DFT results

compound, space group, method, mean distance from the Cu site to its 12 nearest neighbours [Å]
Sn2Pd7CuAu2, Cm, r2SCAN, 2.789
WCuRu3, Cm, r2SCAN, 2.691
TaCu6Ni2, C2/m, r2SCAN, 2.565
SnCu5, C2/m, r2SCAN, 2.650
Co2Cu2Ni3, Cm, r2SCAN, 2.491
Cu6Pd2Cr, C2/m, PBEsol, 2.587
Cu3Pt4Mn2Fe3, P2/m, PBEsol, 2.634
Cu2Al, C2/c, r2SCAN, 2.596